DFT results

Q: What does r²SCAN give for Ti2Ni3Si [P63/mmc]?
A: The magnetic moment per atom is 0.27 Bohr magnetons per atom.

Task: estimate the r²SCAN+rVV10 result for La₄Pd₂ThTe₈ [C2].
Answer: E_f -1.56 eV/atom

Q: What does r²SCAN give for PdRhSe2S2 [Pca21]?
A: The D_calc is 6.31 g/cc, the energy above the lowest-energy combination of other phases is 65 meV/atom, the atomization energy per atom is 3.80 eV/atom and the electronic density of states at the Fermi level N(E_F) is 0.45 per eV per atom.

Task: estimate the r²SCAN result for Ca₁₂HgO₁₃ [I4/m].
Answer: magnetic moment per atom 0.00 Bohr magnetons per atom